Computed values

At the r2SCAN level, Zn$_4$B$_6$O$_{13}$ (space group #217) shows a largest longitudinal e of 0.18 C/m², a largest longitudinal d of 0.9 pC/N, a largest shear d of 1.5 pC/N, a size of hydrostatic d of 0.0 pC/N, a largest longitudinal g of 13.6 mV m/N and a largest thickness coupling k2 of 0.1 %. According to r2SCAN+rVV10 and PBEsol+U, chromium phosphorus tetrasulfide (space group #12) has an electronic permittivity of 7.83, an ionic permittivity of 1.79, a refractive index of 2.80, a birefringence of 0.864, a reflectance below the gap of 0.224 and an electronic polarisability of 20.1 Å³ per formula unit. According to r2SCAN, Sr$_3$BO$_3$As (space group #194) has a nearest neighbours (B–O) of 1.38 Å, a nearest neighbours (Sr–O) of 2.53 Å and a nearest neighbours (Sr–As) of 3.25 Å. According to r2SCAN, LaPdGe2 (space group Cmcm) has a phonon energy below which half of the resistivity at 77 K lies of 10 meV. According to r2SCAN + spin-orbit coupling, MgIn2Se4 (space group R-3m) (remark: The undoped crystal's own electrons and holes change the coefficient by 10 μV/K or more up to 10¹⁹ per cm³ at 900 K, and the second set's often at heavier doping and lower temperature too. Those values, of which some even have their sign reversed, hang on the gap, and on giving electrons and holes the same relaxation time. r2SCAN usually makes a gap too narrow. HSE06 gives these bands a gap of 1.17 eV) has a undoped Seebeck coefficient with scattering by density of states (600 K) of -620 μV/K and a undoped Seebeck coefficient with scattering by density of states (900 K) of -404 μV/K. At the r2SCAN+U level, Mo$_2$YCaO$_8$ (space group #82) shows a vibrational free energy (50 K) of 68 meV/atom, a vibrational free energy (100 K) of 66 meV/atom, a vibrational free energy (200 K) of 56 meV/atom, a vibrational free energy (298 K) of 39 meV/atom, a vibrational free energy (600 K) of -50 meV/atom and a vibrational free energy (1000 K) of -222 meV/atom. At the r2SCAN+rVV10 level, Tl2GeS3 (space group P-1) shows a volume of 26.4 Å³/atom. At the r2SCAN + spin-orbit coupling level, Zn$_2$AgBO$_4$ (space group #121) (remark: The undoped crystal's own electrons and holes change the coefficient by 10 μV/K or more up to 10¹⁹ per cm³ at 900 K, and the second set's often at heavier doping and lower temperature too. Those values hang on the gap, and on giving electrons and holes the same relaxation time. r2SCAN usually makes a gap too narrow. HSE06 gives these bands a gap of 2.09 eV) shows a undoped Seebeck coefficient with scattering by density of states (600 K) of -750 μV/K and a undoped Seebeck coefficient with scattering by density of states (900 K) of -494 μV/K. At the r2SCAN level, ordered GaSb$_{0.125}$As$_{0.875}$ (space group #216) shows a static permittivity of 14.4. At the r2SCAN level, Ca2ScVO6 (space group P21/c) shows a highest phonon frequency of 789 cm-1, a mean phonon frequency of 342 cm-1, a Debye temperature of the mean phonon frequency of 655 K, a widest phonon gap of 139 cm-1, a zero point energy of 63.5 meV/atom and an isochoric specific heat at 298 K of 0.719 J/(g K). At the r2SCAN level, Cu$_2$LiSbS$_4$ (space group #121) shows a rms displacement at 298 K (Li, c) of 0.150 Å, a rms displacement at 298 K (Li, perpendicular to c) of 0.141 Å, a rms displacement at 298 K (Cu, c) of 0.135 Å, a rms displacement at 298 K (Cu, perpendicular to c) of 0.135 Å, a rms displacement at 298 K (Sb, c) of 0.091 Å and a rms displacement at 298 K (Sb, perpendicular to c) of 0.099 Å. At the r2SCAN+rVV10 level, Sr$_6$TeSe$_5$ (space group #12) (at 300 K) shows a lattice thermal conductivity within one 100 nm grain (a) of 5.0 W/(m K), a lattice thermal conductivity within one 100 nm grain (b) of 4.3 W/(m K) and a lattice thermal conductivity within one 100 nm grain (c) of 5.1 W/(m K). At the HSE06 + spin-orbit coupling level, AlIrRuHf (space group #216) shows a undoped conductivity over relaxation time (300 K) of 0.00049 ×10¹⁸ per Ω m s, a undoped conductivity over relaxation time (600 K) of 0.13 ×10¹⁸ per Ω m s and a undoped conductivity over relaxation time (900 K) of 1.0 ×10¹⁸ per Ω m s. According to r2SCAN, ZnYAsO (space group #166) has a rms displacement along one axis at 0 K (Y) of 0.037 Å, a rms displacement along one axis at 0 K (Zn) of 0.047 Å, a rms displacement along one axis at 0 K (As) of 0.040 Å and a rms displacement along one axis at 0 K (O) of 0.057 Å. At the r2SCAN+U+rVV10 level, Sr4Mn3O8Cl2 (space group I4/mmm) shows a highest phonon frequency of 744 cm-1, a highest longitudinal phonon frequency at gamma of 680 cm-1, a mean phonon frequency of 291 cm-1, a Debye temperature of the mean phonon frequency of 558 K, a widest phonon gap of 0 cm-1 and a zero point energy of 54.1 meV/atom. At the HSE06 + spin-orbit coupling level, p-type conduction in orthorhombic cesium tetrahydroaluminate (remark: The holes are so heavy that they may hop rather than move in bands, which the calculation assumes) shows a Seebeck coefficient at 300 K (doping 1e+18 per cm³) of 776 μV/K, a Seebeck coefficient at 300 K (doping 1e+19 per cm³) of 578 μV/K, a Seebeck coefficient at 300 K (doping 1e+20 per cm³) of 380 μV/K and a Seebeck coefficient at 300 K (doping 1e+21 per cm³) of 184 μV/K.